DFT results

Q: What does MACE-MPA-0+D3(BJ) (machine-learned potential) give for the Mg3 S1 Se2(11$\bar{2}$0) surface in P3m1, trigonal (film thickness 4.1 Å)?
A: The surface formation energy is 0.57 J/m².

Task: estimate the r2SCAN+D3(BJ) result for AlB3N2P2 in Cm.
Answer: calculated E$_{gap}$ 1.85 eV

Q: What does WC give for the sodium hydride(001) surface in Fm$\bar{3}$m, cubic (film thickness 16.8 Å) (remark: doubtful: it includes the strain energy of another functional's geometry)?
A: The surface formation energy is 0.22 J/m².

Q: What does DFT-PBEsol give for Al1 In3 N6 Sc2 in C2/m, monoclinic?
A: The directional harmonic mean hole mass ⟨1/m$_{h}$*⟩⁻¹ is 0.543 m_0, the G$_{VRH}$ is 115.0 GPa, the E$_{VRH}$ is 289.3 GPa, the ν (Hill average) is 0.258 and the longitudinal wave speed c$_{L}$ in a polycrystal is 7.312 km s⁻¹.

Q: What does DFT-PBEsol give for As1 Pd2 in P31m, trigonal?
A: The density of electronic states g(E) within roughly 0.4 eV on either side of the Fermi level is 0.511 states/eV per atom.

Q: What does rev-vdW-DF2 give for Hf3 S1 Se5 in P31m, trigonal?
A: The directional harmonic mean hole mass ⟨1/m$_{h}$*⟩⁻¹ is 0.309 m_0, the G$_{VRH}$ is 26.13 GPa, the E$_{VRH}$ is 63.73 GPa, the ω$_{max}$(Γ) of the simulation cell is 288.2 cm⁻¹, the mixing energy relative to HfSe$_{2}$ and HfS$_{2}$ in the P$\bar{3}$m1 structure is 1.740 meV atom⁻¹ and the ν (Hill average) is 0.220.

Task: estimate the PET-MAD-S 1.6 (machine-learned potential) result for AgCuAl3 in P3m1.
Answer: second-order elastic constant C$_{44}$ 32.58 GPa

Q: What does DFT-PBEsol give for the Li2 Nb1 O6 Ta1(11$\bar{2}$0) surface in R$\bar{3}$, rhombohedral (film thickness 5.2 Å)?
A: The calculated E$_{gap}$ is 3.36 eV.

Q: What does DFT-r2SCAN give for a neutral Te monovacancy in rhombohedral germanium telluride (32-atom simulation cell, Te-rich chemical potentials)?
A: The defect formation enthalpy ΔH$_{f}$ is 2.39 eV.

Task: estimate the DFT-PBEsol result for Ga4C in R-3m.
Answer: density of electronic states g(E) within roughly 0.4 eV on either side of the Fermi level 0.287 states/eV per atom

Q: What does DFT-PBE give for O8 Ru2 Ti1 W1 in Cmm2, orthorhombic?
A: The density of electronic states g(E) within roughly 0.4 eV on either side of the Fermi level is 0.382 states/eV per atom, the G$_{VRH}$ is 106.5 GPa and the E$_{VRH}$ is 278.3 GPa.

Task: estimate the r2SCAN+D3(BJ) result for a nanosheet of 3R-tungsten disulfide in R3m, rhombohedral (2 layers thick).
Answer: energy of cleavage 0.47 J/m²